Simulation summary

Task: estimate the HSE12s result for the FeNi3 (110) surface [#123] (slab thickness = 5.2 Å) (remark: doubtful).
Answer: E_vac − E_F 4.20 eV

Task: estimate the v2-sregTM result for the (100) surface of Ca3Ag2Zn [Cmmm] (12.8 Å film).
Answer: DOS near E_F (about ±0.2 eV) 0.838 states/eV per atom

Q: What does r2SCAN+rVV10 give for the Sb_S defect (site 2 of 3) in ordered GeS0.375Se0.625 [#6] (1/6 substitution)?
A: The unit-cell parameter a is 4.386 Å, the unit-cell edge length b is 3.782 Å, the lattice constant c is 22.20 Å, the mean dopant-site bond length (CN = 3) is 2.859 Å and the ΔV_atom/V_atom is 1.502 %.

Task: estimate the PBEsol result for C8P4Sn4Ti15W [#156].
Answer: DOS near E_F (about ±0.4 eV) 0.379 states/eV per atom

Q: What does r2SCAN+rVV10 give for Ag4Zn5 [I4/mmm]?
A: The DOS near E_F (about ±0.4 eV) is 0.229 states/eV per atom.

Task: estimate the PBEsol result for Y4MnRe5Ni2Si8 [I-42m].
Answer: magnetic moment per atom 0.12 Bohr magnetons per atom

Q: What does LDA give for the AsGa2InSb2 (010) surface [#8] (slab thickness = 6.5 Å)?
A: The computed band gap is 0.22 eV.

Q: What does PET-MAD-S 1.6 (machine-learned potential) give for Al2Mo [#63] (remark: without LO-TO splitting)?
A: The highest phonon wavenumber at q = 0 (without LO–TO splitting) is 428 cm-1.

Q: What does r2SCAN give for Te substituting for Sb in Th3Sb4 [I-43d] (1 in 16)?
A: The unit-cell parameter a is 9.466 Å, the mean dopant-site bond length (CN = 9) is 3.405 Å and the ΔV_atom/V_atom is 0.028 %.

Q: What does r2SCAN give for the B_C defect (next to 4 Sn) in CGeSiSn [#25] (1/8 substitution)?
A: The DOS near E_F (about ±0.4 eV) is 0.104 states/eV per atom.

Task: estimate the r2SCAN result for the neutral Vac_V defect in HfO8SrV2 [#2] (periodic cell with 36 atoms).
Answer: computed maximum gap around the Fermi energy 1.492 eV and computed occupied-unoccupied gap 1.492 eV

Q: What does r2SCAN give for ordered Cs1.5Rb0.5LiSb [#6]?
A: The ρ is 3.584 g/cm³, the average nearest-neighbor distance is 3.273 Å, the unit-cell parameter a is 7.113 Å, the unit-cell edge length b is 6.688 Å, the lattice constant c is 7.487 Å and the β (conventional cell) is 105.2 °.